DFT results

Within r²SCAN, a Ga atom (neighbours O at 1.80, 1.83, 1.83 and 1.89 Å; nearest metal Zn at 2.90 Å; 4.4 Å from the defect) at an O vacancy holding two H (charge +1; as H2; the missing O was bonded to 1 In, 1 Ga and 1 Zn; nearest metals In at 2.1 Å, Zn at 2.4 Å, Zn at 2.9 Å, Ga at 3.0 Å and Ga at 3.2 Å) in a-InGaZnO₄ (cooling rate 3 K/ps) (remark: a learned potential made the glass; it may ionize in a larger cell; this form is never the stable one in HSE06) is found to have a net s spin on the atom (in its PAW sphere) of 0.006 electrons, a net p spin on the atom (in its PAW sphere) of 0.006 electrons and a net d spin on the atom (in its PAW sphere) of 0.001 electrons.

Within HSE06-D3(BJ)//r²SCAN+rVV10, the reaction MoO2Cl2 → MoO2Cl* + Cl* at a full inhibitor layer of butanethiol (bound by BuSH + OH* → C4H9S* + H2O; 3.3 per nm²), less one molecule per cell, on amorphous HfO₂ with 6.7×10¹⁴ OH/cm² (surface cell area 1.19 nm²) (remark: not checked against measurements; from a constrained structure, not a true saddle; one patch of a glass that a learned potential made) is found to have a transition-state energy (relative to the separated reactants) of -1.22 eV, an activation barrier (from the adsorbed state) of 0.13 eV and a shift of the transition-state energy by the inhibitor (inhibited less uninhibited surface, each at its best site) of 0.62 eV.

Within r²SCAN on r²SCAN+rVV10 geometries, a surface O atom (bonded to Si, and to B of the adsorbate; 0.8 Å below the adsorbate-free surface's top heavy atom; one of 2 alike) beside the adsorbed product of the step O-H* + O-BCl2* → (O)2BCl* + HCl (earlier: BCl3 binds at O-H and loses Cl as HCl) on amorphous SiO2 with 4.1 OH per nm² (coverage 0.69 per nm²) (remark: one small patch, and a learned potential made the glass; the surface is metastable, as it has a lower form; the product may have lower forms) is found to have a Bader charge of O (ground state) of -1.61 e, a Bader charge of O (with the core hole, counting its charge) of -0.90 e and a range of the initial-state O 1s shifts over the like atoms (highest less lowest) of 0.10 eV.

Within scalar-relativistic PBE0, an isolated pair of neutral V and Os atoms (lowest electronic state found, classical scattering by the repulsive part of the potential, by centre-of-mass energy) (remark: not checked against measurements) is found to have a momentum-transfer cross section (at 100 eV) of 3.86 Å², a momentum-transfer cross section (at 300 eV) of 2.59 Å², a momentum-transfer cross section (at 1000 eV) of 1.52 Å² and a momentum-transfer cross section (at 3000 eV) of 0.829 Å².

Within r²SCAN on r²SCAN+rVV10 geometries, a freestanding (101)-oriented rutile SnO₂ (P42/mnm) film 5 cation layers thick (no adsorbates) (remark: not checked against measurements) is found to have a surface energy (mean of both faces) of 1.73 J/m², an energy relative to the bulk rutile (P42/mnm) phase of 585.4 meV per cation and a magnitude of the difference between its faces' vacuum levels of 0.00 eV.

gaseous nPrCHO (name: butanal) was studied in CCSD(T)//ωB97X-D3(BJ), where its vertical ionization energy equals 10.03 eV and its adiabatic ionization energy equals 9.83 eV.

Within GGA-PBEsol, hcp Ru (101̄2)[12̄10] symmetric tilt grain boundary containing O (solute coverage of one atom per 0.69 nm²) (remark: the same calculation in r2SCAN missed its lab check) is found to have a segregation energy from an interstitial site in bulk Ru (negative if bound) (most stable site) of -1.31 eV.

the net ALD reaction MoF₆(g) + 3/2 CH₃OH(g) → Mo(s) + 6 HF(g) + 3/2 CO(g) was studied in rev-vdW-DF2 (remark: this method missed its lab check, putting depositions too far uphill), where its electronic reaction energy equals 3.80 eV, its reaction free energy with each gas at 1 bar (200 °C) equals 0.16 eV, its reaction free energy with each gas at 1 bar (300 °C) equals -0.53 eV and its reaction free energy with each gas at 1 bar (400 °C) equals -1.23 eV.

Within HSE, substitutional defect Ti_Mo in an unsupported 2H-MoS₂ sheet one monolayer thick (remark: a lower bound, as the guest's own compounds aren't counted; not checked against measurements) is found to have a formation energy when neutral (Mo-rich, with Ti from hcp Ti) of -0.01 eV and a formation energy when neutral (S-rich, with Ti from hcp Ti) of -2.93 eV.

Within r²SCAN + T-matrix, a Br substitutional on C in 3C-carborundum (F4̄3m) (defect charge of +3) (remark: not checked against measurements; the defect's scattering is probably a little low; a weak resonance can come from the cell's size) is found to have a resonant phonon-scattering frequency of 5.0 THz.

Within optB88-vdW//r²SCAN+rVV10, the reaction Ru(tmm)(CO)3 → Ru(tmm)(CO)2* + CO (Ru(tmm)(CO)3 = tricarbonyl(trimethylenemethane)ruthenium) at a full inhibitor layer of HCOOH (bound by HCOOH + NH2* → CHO2* + NH3; 4.3 per nm²) on non-crystalline Si₃N₄ with 4.3 surface NH₂ and 4.3 surface NH per square nanometer (surface cell area 1.16 nm²) (remark: not checked against measurements; an unconfirmed saddle; its edge-sharing tetrahedra may be unusually reactive; one patch of a glass that a learned potential made; the slab has a lower form) is found to have a transition-state energy (relative to the separated reactants) of 0.85 eV, an activation barrier (from the adsorbed state) of 1.65 eV and a shift of the transition-state energy by the inhibitor (inhibited less uninhibited surface, each at its best site) of 0.15 eV.

a free-standing (111) film of 5 cation layers cut from cubic (Fm-3m) ZrO2 (bare, held to its symmetry) was studied in r²SCAN+rVV10 (remark: not checked against measurements; keeps its phase only while its symmetry is held), where its surface energy (mean of both faces) equals 1.27 J/m², its energy relative to the bulk monoclinic (P21/c) phase equals 493.2 meV per cation, its energy above the lowest structure found for this film equals 36 meV per cation and its magnitude of the difference between its faces' vacuum levels equals 0.00 eV.

Within transition-state theory on ωB97M-V//r²SCAN+rVV10, the reaction O-H* + MoCp2H2 → O-MoH2(C5H5)* + CpH (MoCp2H2 = bis(cyclopentadienyl)dihydridomolybdenum) at a full inhibitor layer of (dimethylamino)trimethylsilane (bound by SiMe3(NMe2) + H* → SiC3H9* + C2H7N; 2.7 per nm²), less one molecule per cell, on amorphous Al₂O₃ with 7.2×10¹⁴ OH/cm² (1.11 nm² periodic slab, gas held at 10 Pa) (remark: not checked against measurements; one patch of a glass that a learned potential made; the slab has a lower form; with estimated vibrations) is found to have a Arrhenius activation energy of the reaction from the adsorbed state (250 °C) of 2.53 eV, a log10 of the rate constant of the reaction from the adsorbed state in s⁻¹ (250 °C) of -12.1, a log10 of the reverse rate constant in s⁻¹ (250 °C) of 5.2 and a log10 of the reaction probability per collision (250 °C) of -20.6.

Within r²SCAN+rVV10, a shorted FeCAP made of (001)-oriented Pca21 Hf₀.₅Zr₀.₅O₂ and Mo(110) electrodes (8 cation planes thick, ordered alloy, bcc Mo strained to fit the film, abrupt single-domain model, polarization counted from cubic fluorite, with 1 O removed for each outermost cation at its top interface, polarized away from the top interface) (remark: not checked against measurements) is found to have an out-of-plane polarization in the film's middle as a share of the bulk's of 104 %.

Within r²SCAN-D4//ωB97X-D3(BJ), the gas-phase dissociation MoCl(NCMe)2 → Mo(NCMe)2 + Cl (NCMe: acetonitrile) (remark: not checked against measurements; an electronic state is unsure) is found to have a bond dissociation energy at 0 K of 4.46 eV.

Within PBE0-D3(BJ)//ωB97X-D3(BJ), gaseous GeMe2 (name: dimethylgermanium) (remark: not checked against measurements) is found to have an anion vertical detachment energy of 0.61 eV.